Calculated properties

crystal; case; functional; remark; width of a shear stacking boundary according to the Frenkel-Kontorova model [nm]
bilayer InS (GaSe-type, parallel) under interlayer sliding AbbA BccB → AbbA CaaC; anion positions in capital letters, lowest atomic plane first; optB86b-vdW; the same calculation in r2SCAN+rVV10 missed its lab check; 3.29